DFT results

compound  method  shortest Co-Co bond length at the adsorbate/surface interface [Å]  closest C(ads)–Co(surf) contact [Å]  closest O(ads)–Co(surf) contact [Å]  longest Co–C bond in the adsorbed species [Å]  longest intra-adsorbate C-C bond length [Å]  length of the C–H bond in the adsorbed state [Å]
Co(CH2CHCH)(CO)3(ads) on Co(0001)  rev-vdW-DF2  2.33  1.96  2.18  2.10  1.45  1.14